First-principles data

formula & symmetry & case & observed & theory & remark & result \\
\hline
alpha-Ti & P63/mmc & - & density = 4.5 g/cm³ (wire), a = 2.95, c = 4.68 Å (cph) & GGA-PBE & - & density 4.584 g/cm³; mean distance to the nearest neighbour 2.875 Å; lattice constant a 2.937 Å; lattice constant c 4.643 Å; mean distance from the Ti site to its 12 nearest neighbours 2.906 Å \\
cubic ordered Al₀.₁₂₅In₀.₁₂₅Ga₀.₇₅Sb & F4̄3m, cubic & +1% biaxial strain in the (110) plane & - & r²SCAN & - & density 5.281 g/cm³; mean distance to the nearest neighbour 2.678 Å; shortest distance from In to its first shell of neighbours 2.781 Å; longest distance from In to its first shell of neighbours 2.789 Å; strain normal to the (110) plane -0.541 % \\
trigonal TaMoS₃Se & P3m1, trigonal & - & - & PBE+D3(BJ) & - & density 6.720 g/cm³; mean distance to the nearest neighbour 2.454 Å; lattice constant a 3.258 Å; lattice constant c 12.15 Å; mean distance from the Ta site to its 6 nearest neighbours 2.457 Å \\
rhombohedral Cs₄HfGeCl₁₂ & R3̄m, rhombohedral & - & - & GGA-PBEsol & - & density 3.700 g/cm³; mean distance to the nearest neighbour 2.654 Å; lattice constant a 7.270 Å; lattice constant c 35.54 Å; mean distance from the Ge site to its 6 nearest neighbours 2.312 Å \\
MnFeGa4O8 & F-43m & -2.4% uniaxial strain along [110] & - & GGA-PBEsol & not the ground state & density 5.822 g/cm³; mean distance to the nearest neighbour 1.987 Å; shortest distance from O to its first shell of neighbours 1.979 Å; longest distance from O to its first shell of neighbours 2.028 Å; mean transverse strain 0.784 % \\
cubic La₂CrNiO₆ & Fm3̄m, cubic & - & - & r²SCAN & - & density 7.009 g/cm³; mean distance to the nearest neighbour 2.075 Å; lattice constant a 7.715 Å; mean distance from the Cr site to its 6 nearest neighbours 1.906 Å \\
trigonal ordered ReS₀.₅Se₀.₅Te & P3m1, trigonal & - & - & PBE+D3(BJ) & - & density 9.992 g/cm³; mean distance to the nearest neighbour 2.542 Å; lattice constant a 3.271 Å; lattice constant c 13.25 Å; mean distance from the Re site to its 6 nearest neighbours 2.599 Å \\
monoclinic MnSnTa₂O₈ & C2/m, monoclinic & spins alternating (010) planes & MnSnTa2O8 (wodginite, C2/c): density = 7.69 g/cm³ (single crystal, natural mineral) & GGA-PBEsol & - & density 6.398 g/cm³; mean distance to the nearest neighbour 1.879 Å \\